Compound & Case & Theory & Remark & Result \\
\hline
solid Sn(C7H11N2)2 (C7H11N2 has SMILES CN(C)Cc1ccc[n-]1) & molecular crystal, sp. gr. P21/c, Z(primitive) = 4 & rev-vdW-DF2 & this method missed its lab check on differences between like compounds; this functional's sublimation energies depend on the pseudopotentials & solid-to-gas enthalpy change at 298 K 123.9 kJ/mol \\
amorphous SiOCN with 11% H (modelled as Si40O40N18C10H14) & reaction Si-N + H2S → Si-SH + H-N of one molecule with one Si-N bond, at one 1.74 Å bond picked as typical, with the attacked Si bonded to 3 O and 1 N, and the leaving N to 1 H and 2 Si at angles of 107° and 139° to the bond & PBE0-D3(BJ) on r2SCAN+rVV10 geometries & the glass is a bond-switching model; the attacked bond doesn't fully break & calculated band gap Eg at Γ for the transition structure 6.08 eV; calculated zone-centre energy gap of the cell at the product geometry 5.61 eV \\
bare Si0.5Ge0.5(100), with buckled dimers (p(2×2)) & one impact of a neutral 35 eV Ar atom, incident along the normal, aimed at a point 0.1 Å from the highest atom, which is Ge, on a line that passes 0.09 Å from Ge at the top and 1.84 Å from Ge 1.7 Å below the top, slab at 0 K, at the moment of the greatest force on the projectile & r2SCAN molecular dynamics & the slab is thin for this impact; one trajectory, not a mean & projectile position along the inward surface normal, with the highest host atom as zero -1.23 Å \\
Ga dangling bond with three N back-bonds plus an added S atom near the interface between Si₃N₄ and the polar faces of GaN & at a depth of 0.6 Å in GaN, measured from interface 1 between its Ga face (0001) and Si₃N₄ & HSE & one site in one model; the passivant also bonds to other atoms; its rebonding leaves an atom further out short of a bond & total spin magnetization in charge state +2 1 Bohr magnetons; minimum bond length at the S atom (S–N bond), charge state +2 1.648 Å; IAO charge of the S atom, charge state +2 0.38 e; maximum on-site spin moment from Hirshfeld partitioning, on N, charge state +2 0.41 Bohr magnetons \\